DFT results

According to GGA-PBEsol, Sr2HfZrO6 (I4/m) (+1.6% biaxial strain in the (001) plane) has an a-axis lattice constant of 5.817 Å, a cell length c of 8.228 Å, a mass density of 6.452 g/cc, an average nearest-neighbor distance of 2.182 Å, a minimum distance from Zr to its nearest neighbors of 2.065 Å and a longest Zr bond length in the first coordination shell of 2.113 Å.

According to PBE+U, tetragonal Cs2RbMnF5 (#127) has an a-axis lattice constant of 7.847 Å and a cell length c of 7.027 Å.